Task: estimate the DFT-r2SCAN result for PtPd3Ge2Si2 (Pm) (+6.75% shear strain between [010] and [001]).
Answer: average distance from each atom to its closest neighbor 2.435 Å, minimum distance from Si to its nearest neighbors 2.405 Å and maximum first-shell Si–neighbour separation r_max 3.038 Å

Q: What does DFT-r2SCAN give for CdS (P3m1) (+3% biaxial strain in the (0001) plane, other dimensions held)?
A: The average distance from each atom to its closest neighbor is 2.588 Å, the minimum distance from S to its nearest neighbors is 2.586 Å and the maximum first-shell S–neighbour separation r_max is 2.604 Å.

Q: What does DFT-PBE give for InAuSb2 (P3m1) (on the lattice of InGaSb2)?
A: The average distance from each atom to its closest neighbor is 2.746 Å and the average of the 4 shortest interatomic distances from the Au site is 2.722 Å.

Q: What does DFT-PBEsol give for PtAgCu2 (R-3m) (on the lattice of NiAgCu2)?
A: The average distance from each atom to its closest neighbor is 2.582 Å and the average of the 12 shortest interatomic distances from the Pt site is 2.603 Å.

Q: What does DFT-PBE give for W2MoSi6 (C222) (+4.5% shear strain between [100] and [001])?
A: The average distance from each atom to its closest neighbor is 2.544 Å, the minimum distance from Si to its nearest neighbors is 2.538 Å and the maximum first-shell Si–neighbour separation r_max is 2.722 Å.

Q: What does DFT-r2SCAN give for HfCrN2 (P-6) (on the lattice of HfMoN2)?
A: The average distance from each atom to its closest neighbor is 2.050 Å and the first-shell ⟨d⟩ at the Cr site is 2.097 Å.

Q: What does DFT-PBEsol give for Cd4HgSe5 (Imm2) (on the lattice of Cd4HgS5)?
A: The average distance from each atom to its closest neighbor is 2.523 Å and the average of the 4 shortest interatomic distances from the Se site is 2.526 Å.

Task: estimate the DFT-PBE result for an isolated sheet of Mo3Se5S (-0.75% biaxial strain in its plane).
Answer: average distance from each atom to its closest neighbor 2.478 Å, vertical distance between the top and bottom atoms 3.406 Å, minimum distance from Mo to its nearest neighbors 2.405 Å and maximum first-shell Mo–neighbour separation r_max 2.540 Å

Task: estimate the DFT-PBE result for an isolated sheet of InSe (+4.8% biaxial strain in its plane).
Answer: average distance from each atom to its closest neighbor 2.726 Å, vertical distance between the top and bottom atoms 5.173 Å, minimum distance from Se to its nearest neighbors 2.726 Å and maximum first-shell Se–neighbour separation r_max 2.726 Å

Q: What does DFT-PBE give for an isolated sheet of MoSe2 (+1% uniaxial strain along a shortest lattice vector, other dimensions held)?
A: The average distance from each atom to its closest neighbor is 2.540 Å, the vertical distance between the top and bottom atoms is 3.328 Å, the minimum distance from Se to its nearest neighbors is 2.540 Å and the maximum first-shell Se–neighbour separation r_max is 2.547 Å.

Q: What does DFT-r2SCAN give for ZrSi2O6 (C222) (+3.6% biaxial strain in the (001) plane, other dimensions held)?
A: The average distance from each atom to its closest neighbor is 1.681 Å, the minimum distance from Zr to its nearest neighbors is 1.988 Å and the maximum first-shell Zr–neighbour separation r_max is 1.988 Å.

Q: What does DFT-PBEsol give for wurtzite BeO (P63mc) (+3.38% shear strain between [0001] and [11-20])?
A: The average distance from each atom to its closest neighbor is 1.638 Å, the minimum distance from Be to its nearest neighbors is 1.638 Å and the maximum first-shell Be–neighbour separation r_max is 1.655 Å.

Q: What does DFT-PBE give for GeO2 (P42/mnm) (on the lattice of TiO2)?
A: The average distance from each atom to its closest neighbor is 1.932 Å and the average of the 6 shortest interatomic distances from the Ge site is 1.970 Å.

Task: estimate the DFT-PBE result for GaAl2N3 (Cm) (+1% biaxial strain in the (001) plane, other dimensions held).
Answer: average distance from each atom to its closest neighbor 1.924 Å, minimum distance from Al to its nearest neighbors 1.906 Å and maximum first-shell Al–neighbour separation r_max 1.938 Å

Q: What does DFT-r2SCAN give for In6As5Sb (Pm) (remark: doubtful: the k-mesh, or the interpolation on it, may be too coarse)?
A: The average distance from each atom to its closest neighbor is 2.656 Å, the minimum distance from In to its nearest neighbors is 2.626 Å and the maximum first-shell In–neighbour separation r_max is 2.806 Å.

Task: estimate the DFT-PBE result for CdZnTe2 (R3m) (on the lattice of HgZnTe2).
Answer: average distance from each atom to its closest neighbor 2.731 Å and average of the 4 shortest interatomic distances from the Cd site 2.836 Å

Task: estimate the DFT-PBEsol result for orthorhombic MgSiN2 (Pna21) (+3.6% shear strain between [001] and [010]).
Answer: average distance from each atom to its closest neighbor 1.826 Å, minimum distance from Mg to its nearest neighbors 2.066 Å and maximum first-shell Mg–neighbour separation r_max 2.132 Å

Q: What does DFT-PBE give for GaAl2AsSb2 (Pm) (+0.75% shear strain between [010] and [100])?
A: The average distance from each atom to its closest neighbor is 2.579 Å, the minimum distance from As to its nearest neighbors is 2.492 Å and the maximum first-shell As–neighbour separation r_max is 2.578 Å.

Task: estimate the DFT-PBEsol result for PtPdZn2 (Pmmm) (+2% biaxial strain in the (001) plane, other dimensions held).
Answer: average distance from each atom to its closest neighbor 2.678 Å, minimum distance from Pt to its nearest neighbors 2.677 Å and maximum first-shell Pt–neighbour separation r_max 2.902 Å

Q: What does DFT-PBEsol give for Al8P7As (R3) (on the lattice of Ga8P7As)?
A: The average distance from each atom to its closest neighbor is 2.337 Å and the average of the 4 shortest interatomic distances from the Al site is 2.391 Å.

Q: What does DFT-r2SCAN give for cubic HfO2?
A: The average distance from each atom to its closest neighbor is 2.190 Å, the cell length a is 5.058 Å and the average of the 8 shortest interatomic distances from the Hf site is 2.190 Å.
In experiments on it, a = 5.12 Å (fluorite).

Q: What does PBE+D3(BJ) give for stibnite (Sb2S3) (Pnma) (on the lattice of Sb2Se3)?
A: The average distance from each atom to its closest neighbor is 2.527 Å and the first-shell ⟨d⟩ at the S site is 2.605 Å.

Task: estimate the DFT-PBE result for an isolated sheet of TiTe2.
Answer: average distance from each atom to its closest neighbor 2.781 Å, vertical distance between the top and bottom atoms 3.489 Å, cell length a 3.752 Å and average of the 6 shortest interatomic distances from the Ti site 2.781 Å

Q: What does DFT-PBE give for GeSi3O8 (Cmmm) (+3% biaxial strain in the (010) plane, other dimensions held)?
A: The average distance from each atom to its closest neighbor is 1.826 Å, the minimum distance from Ge to its nearest neighbors is 1.919 Å and the maximum first-shell Ge–neighbour separation r_max is 1.930 Å.

Task: estimate the DFT (LDA) result for Cu2InAlO4 (C2/m) (+1.6% uniaxial strain along [010], other dimensions held).
Answer: average distance from each atom to its closest neighbor 1.871 Å, minimum distance from O to its nearest neighbors 1.821 Å and maximum first-shell O–neighbour separation r_max 2.168 Å

Q: What does DFT-PBEsol give for AgLiBi2O6 (R3) (on the lattice of NaLiBi2O6)?
A: The average distance from each atom to its closest neighbor is 2.103 Å and the average of the 6 shortest interatomic distances from the Ag site is 2.453 Å.

Task: estimate the DFT-PBEsol result for a sheet of Zr4N4Cl3Br.
Answer: average distance from each atom to its closest neighbor 2.298 Å, vertical distance between the top and bottom atoms 5.774 Å, cell length a 7.055 Å, lattice parameter b 8.224 Å and average of the 4 shortest interatomic distances from the Zr site 2.133 Å

Task: estimate the DFT-r2SCAN result for Ni7AuIn4 (P2/m) (+1.5% shear strain between [100] and [010]).
Answer: average distance from each atom to its closest neighbor 2.568 Å, minimum distance from In to its nearest neighbors 2.514 Å and maximum first-shell In–neighbour separation r_max 3.337 Å

Task: estimate the DFT-PBEsol result for Fe5Pt2Ni4Ag (Pmm2) (+0.75% shear strain between [010] and [001]).
Answer: average distance from each atom to its closest neighbor 2.543 Å, minimum distance from Ni to its nearest neighbors 2.529 Å and maximum first-shell Ni–neighbour separation r_max 2.612 Å

Q: What does DFT-PBEsol give for In3GaS4 (Cmmm) (on the lattice of In3GaSe4)?
A: The average distance from each atom to its closest neighbor is 2.801 Å and the average of the 6 shortest interatomic distances from the S site is 2.871 Å.

Task: estimate the DFT-PBE result for W2MoSi4Ge2 (C2) (-3.6% biaxial strain in the (001) plane, other dimensions held).
Answer: average distance from each atom to its closest neighbor 2.563 Å, minimum distance from W to its nearest neighbors 2.573 Å and maximum first-shell W–neighbour separation r_max 2.639 Å

Q: What does DFT-r2SCAN give for BaSrZr2O6 (P4/mmm) (+3.6% shear strain between [100] and [001])?
A: The average distance from each atom to its closest neighbor is 2.255 Å, the minimum distance from O to its nearest neighbors is 2.089 Å and the maximum first-shell O–neighbour separation r_max is 2.090 Å.